According to r²SCAN+SOC, NaH2PO2 (C2/m) has a valence-band spin splitting of 0.00 meV, a spin-splitting parameter α of the valence band of 0.00 eV Å, a spin splitting of the conduction band of 0.00 meV and a conduction-band spin-splitting coefficient α of 0.00 eV Å.

At the r²SCAN+SOC level, SrReH9 (P63/mmc) shows a valence-band spin splitting of 0.00 meV, a spin-splitting parameter α of the valence band of 0.00 eV Å, a spin splitting of the conduction band of 0.00 meV and a conduction-band spin-splitting coefficient α of 0.00 eV Å.

According to r²SCAN+SOC, KTlSiF6 (P312) has a valence-band spin splitting of 0.00 meV and a spin splitting of the conduction band of 0.00 meV.

According to r²SCAN+SOC, Na2Sr(CO3)2 (R-3) has a valence-band spin splitting of 0.00 meV, a spin-splitting parameter α of the valence band of 0.00 eV Å, a spin splitting of the conduction band of 0.00 meV and a conduction-band spin-splitting coefficient α of 0.00 eV Å.

According to r²SCAN+SOC, C16H22N8O (C2) has a valence-band spin splitting of 0.00 meV and a spin splitting of the conduction band of 0.00 meV.

According to r²SCAN+SOC, gamma-Sr2GeSe4 has a valence-band spin splitting of 0.00 meV, a spin-splitting parameter α of the valence band of 0.09 eV Å and a spin splitting of the conduction band of 0.00 meV.

At the r²SCAN+SOC level, C10H10F2S2 (P-1) shows a valence-band spin splitting of 0.00 meV, a spin-splitting parameter α of the valence band of 0.00 eV Å, a spin splitting of the conduction band of 0.00 meV and a conduction-band spin-splitting coefficient α of 0.00 eV Å.

According to r²SCAN+SOC, AgScF4 (P21/c) has a valence-band spin splitting of 0.00 meV, a spin-splitting parameter α of the valence band of 0.00 eV Å, a spin splitting of the conduction band of 0.00 meV and a conduction-band spin-splitting coefficient α of 0.00 eV Å.

According to r²SCAN+SOC, C16H8Ag2F6N2O4 (C2/c) has a valence-band spin splitting of 0.00 meV, a spin-splitting parameter α of the valence band of 0.00 eV Å, a spin splitting of the conduction band of 0.00 meV and a conduction-band spin-splitting coefficient α of 0.00 eV Å.

At the r²SCAN+SOC level, ordered Rb2Mg0.5Cd0.5Pb (C2/m) shows a valence-band spin splitting of 0.00 meV, a spin-splitting parameter α of the valence band of 0.00 eV Å, a spin splitting of the conduction band of 0.00 meV and a conduction-band spin-splitting coefficient α of 0.00 eV Å.

At the r²SCAN+SOC level, Tl2Ba4O6(CO3) (Cm) shows a valence-band spin splitting of 7 meV, a spin-splitting parameter α of the valence band of 0.10 eV Å and a spin splitting of the conduction band of 0.00 meV.

According to r²SCAN+SOC, KCeAgSe3 (P21/m) has a valence-band spin splitting of 0.00 meV, a spin-splitting parameter α of the valence band of 0.00 eV Å, a spin splitting of the conduction band of 0.00 meV and a conduction-band spin-splitting coefficient α of 0.00 eV Å.

According to r²SCAN+SOC, CaMg6ZnO8 (P4/mmm) has a valence-band spin splitting of 0.00 meV, a spin-splitting parameter α of the valence band of 0.00 eV Å, a spin splitting of the conduction band of 0.00 meV and a conduction-band spin-splitting coefficient α of 0.00 eV Å.

At the r²SCAN+SOC level, α-K2TaF7 shows a valence-band spin splitting of 0.00 meV, a spin-splitting parameter α of the valence band of 0.00 eV Å, a spin splitting of the conduction band of 0.00 meV and a conduction-band spin-splitting coefficient α of 0.00 eV Å.

According to r²SCAN+SOC, BiAlTeCl4 (I-4) has a valence-band spin splitting of 0.00 meV and a spin splitting of the conduction band of 35 meV.

At the r²SCAN+SOC level, Na2TlLaBr6 (R3) shows a valence-band spin splitting of 11 meV, a spin-splitting parameter α of the valence band of 0.09 eV Å, a spin splitting of the conduction band of 27 meV and a conduction-band spin-splitting coefficient α of 0.12 eV Å.